{"compound": "trigonal In4Ga2P3As3", "space_group": "P3m1", "method": "PET-OMAD-S (machine-learned potential)", "elastic constant C44 [GPa]": 25.61, "Poisson's ratio (Hill)": 0.293, "Vickers hardness (empirical model) [GPa]": 4.460, "polycrystalline P-wave velocity [km s⁻¹]": 4.458, "polycrystalline transverse sound velocity [km s⁻¹]": 2.413, "ΘD (elastic) [K]": 274.2}
{"compound": "tetragonal Al2Se2Te", "space_group": "I4_1md", "system": "uniaxial strain ∥ [100]: -4.5%", "method": "PBE0", "calculated electronic band gap [eV]": 3.81}